Calculated properties

Q: What does ωB97M-V//ωB97X-D3(BJ) give for the gas-phase dissociative ionization e⁻ + MnCp(CO)(SMe2) → Mn(CO)(SMe2) + Cp⁺ + 2 e⁻ (remark: not checked against measurements; spin-contaminated)?
A: The thermochemical threshold energy at 0 K is 12.10 eV.

Task: estimate the CCSD(T)//ωB97X-D3(BJ) result for the gas-phase dissociative ionization e⁻ + AlBr3(PMe3) → AlBr2(PMe3) + Br⁺ + 2 e⁻ (remark: not checked against measurements).
Answer: thermochemical threshold energy at 0 K 16.20 eV

Task: estimate the ωB97M-V//ωB97X-D3(BJ) result for the gas-phase ion-pair formation e⁻ + FeCpMe(CO)2 → FeCp(CO)2⁺ + CH3⁻ + e⁻ (remark: not checked against measurements).
Answer: thermochemical threshold energy at 0 K 8.58 eV

Q: What does CCSD(T)//ωB97X-D3(BJ) give for the gas-phase ion-pair formation e⁻ + RhH(chd) → RhH⁻ + chd⁺ + e⁻ (chd: 1,3-cyclohexadiene) (remark: not checked against measurements; some of this molecule's thresholds have a large triples correction; spin-contaminated)?
A: The thermochemical threshold energy at 0 K is 9.63 eV.

Task: estimate the PBE0-D3(BJ)//ωB97X-D3(BJ) result for the gas-phase dissociative ionization e⁻ + LaCp2Br → LaCp2⁺ + Br + 2 e⁻ (remark: not checked against measurements).
Answer: thermochemical threshold energy at 0 K 9.33 eV

Q: What does ωB97M-V//ωB97X-D3(BJ) give for the gas-phase dissociative electron attachment e⁻ + TeMe(OtBu) → Te(OtBu) + CH3⁻ (remark: not checked against measurements)?
A: The thermochemical threshold energy at 0 K is 2.17 eV.

Task: estimate the B2GP-PLYP-D3(BJ)//ωB97X-D3(BJ) result for the gas-phase dissociative ionization e⁻ + W(NtBu)2(NMe2)2 → W(NtBu)2(NMe2) + NMe2⁺ (rearranged) + 2 e⁻ (remark: not checked against measurements).
Answer: thermochemical threshold energy at 0 K 9.61 eV

Q: What does PBE0-D3(BJ)//ωB97X-D3(BJ) give for the gas-phase ion-pair formation e⁻ + Zr(OMe)3(OSiMe3) → Zr(OMe)3⁺ + OSiMe3⁻ + e⁻ (remark: not checked against measurements)?
A: The thermochemical threshold energy at 0 K is 8.65 eV.

Task: estimate the PBE0-D3(BJ)//ωB97X-D3(BJ) result for the gas-phase DEA channel Cr(CO)5(OH2) + e⁻ → Cr(CO)5⁻ + H2O (remark: not checked against measurements).
Answer: thermochemical threshold energy at 0 K -1.48 eV

Q: What does CCSD(T)//ωB97X-D3(BJ) give for the gas-phase dissociative electron attachment e⁻ + Si(tBu)F3 → Si(tBu)F2 + F⁻ (remark: not checked against measurements)?
A: The thermochemical threshold energy at 0 K is 3.72 eV.

Task: estimate the CCSD(T)//ωB97X-D3(BJ) result for the gas-phase ion-pair formation e⁻ + Cu(NMe2) → Cu⁻ + NMe2⁺ (rearranged) + e⁻ (remark: not checked against measurements).
Answer: thermochemical threshold energy at 0 K 6.60 eV

Q: What does PBE0-D3(BJ)//ωB97X-D3(BJ) give for the gas-phase dissociative ionization e⁻ + ZrPh(OMe)3 → Zr(OMe)3⁺ + Ph + 2 e⁻ (remark: not checked against measurements)?
A: The thermochemical threshold energy at 0 K is 9.27 eV.

Q: What does PBE0-D3(BJ)//ωB97X-D3(BJ) give for the gas-phase ion-pair formation e⁻ + SeH(NEt2) → SeH⁻ + NEt2⁺ (rearranged) + e⁻ (remark: not checked against measurements)?
A: The thermochemical threshold energy at 0 K is 5.01 eV.

Task: estimate the ωB97M-V//ωB97X-D3(BJ) result for the gas-phase ion-pair formation e⁻ + MnCp(CO)(NCMe) → MnCp(NCMe)⁻ + CO⁺ + e⁻ (NCMe: acetonitrile) (remark: not checked against measurements; a ground state's spin is unsure; spin-contaminated).
Answer: thermochemical threshold energy at 0 K 14.29 eV

Q: What does ωB97M-V//ωB97X-D3(BJ) give for the gas-phase dissociative ionization e⁻ + SbH(tBu)2 → Sb(tBu)2 + H⁺ + 2 e⁻ (remark: not checked against measurements)?
A: The thermochemical threshold energy at 0 K is 16.28 eV.

Task: estimate the r²SCAN-D4//ωB97X-D3(BJ) result for the production of NiPr2⁻ plus ZrCl3 by dissociative attachment of a free electron to vapor-phase ZrCl3(NiPr2) (remark: not checked against measurements).
Answer: thermochemical threshold energy at 0 K 3.11 eV

Task: estimate the B2GP-PLYP-D3(BJ)//ωB97X-D3(BJ) result for the gas-phase dissociative ionization e⁻ + Co(EtCp)(OH) → Co(EtCp) + OH⁺ + 2 e⁻ (remark: not checked against measurements).
Answer: thermochemical threshold energy at 0 K 16.87 eV

Q: What does B2GP-PLYP-D3(BJ)//ωB97X-D3(BJ) give for the gas-phase dissociative electron attachment e⁻ + NbF4(OtBu) → NbF3(OtBu)⁻ + F (remark: not checked against measurements)?
A: The thermochemical threshold energy at 0 K is 4.32 eV.

Q: What does CCSD(T)//ωB97X-D3(BJ) give for the gas-phase dissociative ionization e⁻ + HfH(NMe2)2 → Hf(NMe2)2 + H⁺ + 2 e⁻ (remark: not checked against measurements)?
A: The thermochemical threshold energy at 0 K is 16.42 eV.

Task: estimate the CCSD(T)//ωB97X-D3(BJ) result for the gas-phase dissociative electron attachment e⁻ + S(NMe2)2 → S(NMe2)⁻ + NMe2 (remark: not checked against measurements).
Answer: thermochemical threshold energy at 0 K 0.88 eV

Task: estimate the CCSD(T)//ωB97X-D3(BJ) result for the gas-phase EI fragmentation HfCl3(OAc) + e⁻ → [OAc]⁺ (rearrangement ion) + HfCl3 + 2e⁻ (remark: not checked against measurements).
Answer: thermochemical threshold energy at 0 K 13.44 eV

Task: estimate the B2GP-PLYP-D3(BJ)//ωB97X-D3(BJ) result for the gas-phase dissociative ionization e⁻ + Mn(iPr-amd)2 → Mn(iPr-amd) + iPr-amd⁺ (rearranged) + 2 e⁻ (iPr-amd: N,N'-diisopropylacetamidinato) (remark: not checked against measurements).
Answer: thermochemical threshold energy at 0 K 9.64 eV

Q: What does CCSD(T)//ωB97X-D3(BJ) give for the gas-phase dissociative ionization e⁻ + InMe3(NCMe) → InMe2(NCMe) + CH3⁺ + 2 e⁻ (NCMe: acetonitrile) (remark: not checked against measurements)?
A: The thermochemical threshold energy at 0 K is 12.64 eV.

Q: What does CCSD(T)//ωB97X-D3(BJ) give for the gas-phase ion-pair formation e⁻ + SiCl3(OSiMe3) → SiCl2(OSiMe3)⁺ + Cl⁻ + e⁻ (remark: not checked against measurements)?
A: The thermochemical threshold energy at 0 K is 8.27 eV.

Task: estimate the CCSD(T)//ωB97X-D3(BJ) result for the gas-phase dissociative ionization e⁻ + Si(nBu)Cl3 → Si(nBu)Cl2⁺ + Cl + 2 e⁻ (remark: not checked against measurements).
Answer: thermochemical threshold energy at 0 K 11.60 eV

Q: What does CCSD(T)//ωB97X-D3(BJ) give for the gas-phase dissociative ionization e⁻ + AsMe2Ph → AsMe2⁺ + Ph + 2 e⁻ (remark: not checked against measurements)?
A: The thermochemical threshold energy at 0 K is 11.13 eV.

Task: estimate the CCSD(T)//ωB97X-D3(BJ) result for the gas-phase dissociative ionization e⁻ + Co(CO)2(NO)(NH3) → Co(CO)2(NH3) + NO⁺ + 2 e⁻ (remark: not checked against measurements; some of this molecule's thresholds have a large triples correction; spin-contaminated).
Answer: thermochemical threshold energy at 0 K 11.43 eV

Task: estimate the r²SCAN-D4//ωB97X-D3(BJ) result for the gas-phase dissociative electron attachment e⁻ + Fe(cod) → Fe⁻ + cod (cod: 1,5-cyclooctadiene) (remark: not checked against measurements).
Answer: thermochemical threshold energy at 0 K 1.44 eV

Q: What does CCSD(T)//ωB97X-D3(BJ) give for the gas-phase dissociative ionization e⁻ + ZnCl2(NHMe2) → ZnCl(NHMe2)⁺ + Cl + 2 e⁻ (remark: not checked against measurements)?
A: The thermochemical threshold energy at 0 K is 10.49 eV.

Q: What does B2GP-PLYP-D3(BJ)//ωB97X-D3(BJ) give for the gas-phase dissociative ionization e⁻ + Hf(NHtBu)(OMe)3 → Hf(NHtBu)(OMe)2⁺ (rearranged) + OCH3 + 2 e⁻ (remark: not checked against measurements)?
A: The thermochemical threshold energy at 0 K is 10.67 eV.

Q: What does PBE0-D3(BJ)//ωB97X-D3(BJ) give for the gas-phase dissociative ionization e⁻ + Pt(CO)3(py) → Pt(CO)2(py) + CO⁺ + 2 e⁻ (py: pyridine) (remark: not checked against measurements)?
A: The thermochemical threshold energy at 0 K is 14.78 eV.

Q: What does r²SCAN-D4//ωB97X-D3(BJ) give for the gas-phase dissociative ionization e⁻ + Fe(cod) → Fe⁺ + cod + 2 e⁻ (cod: 1,5-cyclooctadiene) (remark: not checked against measurements; a ground state's spin is unsure)?
A: The thermochemical threshold energy at 0 K is 9.64 eV.